Calculated properties

1T-hafnium disulfide in P-3m1, no. 164, tungsten incorporated on the hafnium sublattice by HSE06 hybrid DFT -> emission FWHM at 300 K for hole capture in charge state -1 0.35 eV
tmm adsorbed on Si-terminated tetragonal WSi2(112), tmm: trimethylenemethane by r2SCAN+rVV10//rev-vdW-DF2 (remark: the same calculation in rev-vdW-DF2 missed its lab check) -> formation energy relative to CH4(g) and H2(g) 2.95 eV
5-layer stack of WS2 in AbA BcB CbC BcB CbC stacking, sites lettered from the bottom, anions in capitals by HSE06 on r2SCAN+rVV10 geometries (remark: not checked against measurements) -> energy of the valence band top at the Gamma point measured from the vacuum level above -5.538 eV, layer-resolved VBM weight (layer 1, numbered bottom to top) 5 %, layer-resolved VBM weight (layer 2, numbered bottom to top) 26 %, layer-resolved VBM weight (layer 3, numbered bottom to top) 38 %, layer-resolved VBM weight (layer 4, numbered bottom to top) 26 %, layer-resolved VBM weight (layer 5, numbered bottom to top) 6 %
the aqueous cleavage of the Ge-O bond of Ge(OH)2F-OGe(OH)3 (a cluster model of GeO2) by HF2⁻, 3 further explicit waters, etchant at 1 mol/L, associative path by LC-ωPBE-D3(BJ)/SMD//B3LYP-D4 (remark: this method missed its lab check; in ωB97M-V/SMD it lies below a neighboring minimum, so is no barrier from that side) -> ΔG‡ for H transfer via TS3 measured from the separated reactants at 25 °C -8.2 kJ/mol